Q: What does DFT (r2SCAN) give for O8Ru3Ti (Immm, no. 71) (at 300 K)?
A: The 100 × F_cubic/F_harmonic at classical thermal displacements is 14, the four-phonon scattering as a percentage of all scattering of heat-carrying phonons is 7 and the percent of lattice heat conduction due to interband phonon tunneling is 2.